Calculated properties

Task: estimate the r²SCAN on HSE06 geometries result for the complex formed by an aluminum substitutional on hafnium and a silicon substitutional on hafnium in o-HfO2 (space group No. 29) (charge 0, spin 1/2, about C1 symmetry, nucleus: Hf with 7 O at 2.05 to 2.41 Å, 2.41 Å from the atom with the most spin) (remark: a lower, rearranged state exists; the electron may be partly the host's own).
Answer: local spin population from Voronoi analysis -0.006 electrons